DFT results

Formula	Case	Method	Result
Ge(111), with one H on each top Ge atom	etch step (*Ge)GeF3 + H2O(g) → *GeH + GeF3(OH)(g) (H2O breaking the last Ge-Ge back bond), 1.25 nm² cell	r2SCAN+rVV10	change in zero-point energy from the adsorbed reactant to the transition state -0.16 eV; zero-point energy difference, transition state minus isolated reactants -0.08 eV; zero-point energy correction to the adsorption energy prior to reaction 0.08 eV; ZPE correction to the reaction energy (separated reactants → separated products) -0.03 eV
α-cristobalite SiO2(101) with 4.9 single silanols per nm²	reaction O-Si(OEt)3* + H2 → O-SiH(OEt)2* + EtOH (co-reactant's ligand exchange; following O-H* + Si(OEt)4 → O-Si(OEt)3* + EtOH; the grafted Si is bonded to one O of the surface), 1.63 nm² cell	r2SCAN+rVV10	ZPE(TS) − ZPE(adsorbed reactants) 0.07 eV; zero-point correction to ETS − E(separated reactants) 0.11 eV; ZPE correction to the pre-reaction adsorption energy 0.04 eV; ZPE correction to the reaction energy from separated reactants to separated products 0.19 eV